DFT results

TiNbN2 [P4/mmm] was studied in PBEsol, where its electronic density of states near the Fermi level (within about 0.2 eV) equals 0.462 states/eV per atom.
Within PBEsol, ScCdInC2 [P-4m2] is found to have a ΔHf of 0.84 eV per atom.
KLaV2O6 [P4/mmm] was studied in WC, where its net magnetic moment μ equals 0.16 μ_B/atom.
Within PBE, Al3Fe [Pm-3m] (-2.4% (110) biaxial strain) (remark: doubtful) is found to have a density ρ of 4.277 g/cm^3, a mean nearest-neighbor separation of 2.619 Å, a d_min(Fe–first shell) of 2.619 Å, a distance from Fe to its farthest first-shell neighbor of 2.737 Å and a (110) out-of-plane strain of 1.983 %. As measured, unstrained Al3Fe (C2/m) has a density of 3.896 g/cm³.
Within PET-OMat-S (machine-learned potential), LuHfNbAl [Pmm2] is found to have an atomic volume of 21.1 Å³/atom.
Within LAK, Sr2HfSnO6 [P4/mmm] (remark: doubtful: it includes the strain energy of another functional's geometry) is found to have a ΔHf of -3.16 eV per atom.
InGa2Al2Sb5 [Imm2] (at 2 gigapascals) was studied in PBEsol, where its distance from Al to its farthest first-shell neighbor equals 2.644 Å and its change in cell volume equals -3.569 %.
ordered Sc0.5In0.5N [R-3m] (-1.6% (0001) biaxial strain) was studied in PBEsol, where its frequency of the lowest Γ-point optical mode (negative values denote imaginary frequencies) equals 138.2 cm^-1 and its ⟨ε∞⟩ equals 8.960.